Formula & Space group & Theory & Result & expt. \\
\hline
Cs2GeBr5F & I4mm & r²SCAN+rVV10 shifted to the HSE06 gap & n(E ⊥ c) at 589 nm 1.92; refractive index n in the crystallographic c direction at λ = 589 nm 1.88 & - \\
Ba4ZrO6 & R-3c & r²SCAN shifted to the HSE06 gap & n(E ⊥ c) at 589 nm 2.00; refractive index n in the crystallographic c direction at λ = 589 nm 2.04 & - \\
KNiIrBr6 & P312 & r²SCAN+U+rVV10 shifted to the HSE06 gap & n(E ⊥ c) at 589 nm 2.10; refractive index n in the crystallographic c direction at λ = 589 nm 1.99 & - \\
lithium hydrogen carbonate & P-1 & r²SCAN+rVV10 shifted to the HSE06 gap & index of refraction at 21° to the a-axis for a wavelength of 589 nm 1.40; refractive index at 589 nm for light polarized at 25° to b 1.55; index of refraction at 589 nm for light polarized 46° from the c-axis 1.65 & - \\
SrGeS$_2$ & Pm & r²SCAN shifted to the HSE06 gap & index of refraction at 51° to the a-axis for a wavelength of 589 nm 2.69; index of refraction at 589 nm for light polarized 35° from the c-axis 2.86; refractive index at 589 nm for light polarized along b 3.72 & - \\
FeNa$_2$H$_2$F$_8$ & C2/m & r²SCAN+U shifted to the HSE06 gap & index of refraction at 589 nm for light polarized 30° from the c-axis 1.49; index of refraction at 55° to the a-axis for a wavelength of 589 nm 1.63; refractive index at 589 nm for light polarized along b 1.63 & - \\
manganese(IV) carbonate & P2$_1$/c & r²SCAN+U shifted to the HSE06 gap & refractive index at 589 nm for light polarized along b 2.08; index of refraction at 26° to the a-axis for a wavelength of 589 nm 2.45; index of refraction at 589 nm for light polarized 56° from the c-axis 2.50 & - \\
Na2Pb3US6 & C2/m & r²SCAN+rVV10 shifted to the HSE06 gap & index of refraction at 7° to the a-axis for a wavelength of 589 nm 2.62; refractive index at 589 nm for light polarized along b 2.63; refractive index at 589 nm nearly normal to the ab plane 2.77 & - \\
BiNi2ScO6 & R3 & r²SCAN+U shifted to the HSE06 gap & n(E ⊥ c) at 589 nm 2.40; refractive index n in the crystallographic c direction at λ = 589 nm 2.31 & - \\
beta-UNiO$_4$ & - & r²SCAN+U shifted to the HSE06 gap & a-axis refractive index at 589 nm 2.43; refractive index at 589 nm for light polarized along b 2.45; refractive index n in the crystallographic c direction at λ = 589 nm 2.21 & - \\
calcium metavanadate & C2/c & r²SCAN shifted to the HSE06 gap & index of refraction at 589 nm for light polarized 12° from the c-axis 1.92; index of refraction at 31° to the a-axis for a wavelength of 589 nm 1.95; refractive index at 589 nm for light polarized along b 2.00 & - \\
BaPb2SnBr8 & P2/m & r²SCAN shifted to the HSE06 gap+SOC & index of refraction at 589 nm for light polarized 17° from the c-axis 2.29; refractive index at 589 nm for light polarized along b 2.29; index of refraction at 17° to the a-axis for a wavelength of 589 nm 2.34 & - \\
AgBaAsSe$_3$ & C2/m & r²SCAN+rVV10 shifted to the HSE06 gap & index of refraction at 589 nm for light polarized 25° from the c-axis 3.10; refractive index at 589 nm for light polarized along b 3.11; index of refraction at 49° to the a-axis for a wavelength of 589 nm 3.51 & - \\
KTl2YCl6 & P21/c & r²SCAN+rVV10 shifted to the HSE06 gap & refractive index at 589 nm nearly normal to the ab plane 1.86; index of refraction at 9° to the a-axis for a wavelength of 589 nm 1.88; refractive index at 589 nm for light polarized along b 1.89 & - \\
AgCa$_2$SbO$_6$ & P2$_1$/m & r²SCAN shifted to the HSE06 gap & index of refraction at 7° to the a-axis for a wavelength of 589 nm 1.99; refractive index at 589 nm for light polarized along b 3.08; refractive index at 589 nm nearly normal to the ab plane 3.84 & - \\
C5H7Cl3N2O & P21/c & r²SCAN+rVV10 shifted to the HSE06 gap & index of refraction at 589 nm for light polarized 34° from the c-axis 1.55; refractive index at 589 nm for light polarized along b 1.94; index of refraction at 29° to the a-axis for a wavelength of 589 nm 1.97 & - \\
KDy(SO$_4$)$_2$·H$_2$O & P2$_1$/c & r²SCAN shifted to the HSE06 gap & refractive index at 589 nm for light polarized along b 1.60; index of refraction at 41° to the a-axis for a wavelength of 589 nm 1.61; index of refraction at 589 nm for light polarized 11° from the c-axis 1.62 & refractive index 1.579 (single crystal, at 488 nm, middle principal value, 298 K) \\
NaGd(NH2)4 & C2/c & r²SCAN shifted to the HSE06 gap & index of refraction at 589 nm for light polarized 9° from the c-axis 1.69; refractive index (589 nm, nearly ⊥ bc plane) 1.74; refractive index at 589 nm for light polarized along b 1.74 & - \\
CH$_3$N$_5$ & P2$_1$2$_1$2$_1$ & r²SCAN+rVV10 shifted to the HSE06 gap & a-axis refractive index at 589 nm 1.56; refractive index at 589 nm for light polarized along b 1.86; refractive index n in the crystallographic c direction at λ = 589 nm 1.85 & - \\
CaAg$_2$Cs$_2$Cl$_6$ & C2/m & r²SCAN+rVV10 shifted to the HSE06 gap & index of refraction at 589 nm for light polarized 9° from the c-axis 1.73; refractive index at 589 nm for light polarized along b 1.74; refractive index (589 nm, nearly ⊥ bc plane) 1.78 & - \\
HgB$_2$F$_6$ & C2/c & r²SCAN+rVV10 shifted to the HSE06 gap & refractive index (589 nm, nearly ⊥ bc plane) 1.55; refractive index at 589 nm for light polarized along b 1.66; index of refraction at 589 nm for light polarized 4° from the c-axis 1.70 & - \\
KLi2Br3 & Immm & r²SCAN+rVV10 shifted to the HSE06 gap & a-axis refractive index at 589 nm 1.73; refractive index at 589 nm for light polarized along b 1.75; refractive index n in the crystallographic c direction at λ = 589 nm 1.74 & - \\
V$_2$La$_2$N$_5$ & P1 & r²SCAN shifted to the HSE06 gap & index of refraction at 589 nm for light polarized 13° from the c-axis 3.10; index of refraction at 36° to the a-axis for a wavelength of 589 nm 3.08; refractive index at 589 nm for light polarized at 50° to b 3.29 & - \\
CoCuP$_2$O$_7$ & P1 & r²SCAN+U shifted to the HSE06 gap & index of refraction at 45° to the a-axis for a wavelength of 589 nm 1.70; index of refraction at 49° to the a-axis for a wavelength of 589 nm 1.84; refractive index at 589 nm for light polarized at 36° to b 1.87 & - \\